When TiPu3Tl4S8 in R-3m is calculated with r2SCAN+rVV10, the electron density of states mass is 9.6 m_e, the effective density of conduction states at 300 K is 7.5e+20 per cm³, the distance to the next conduction band of its spin is 0.00 eV, the distance to the conduction bottom of the other spin is 0.37 eV, the hole mass is 8.9 m_e and the hole density of states mass is 8.8 m_e.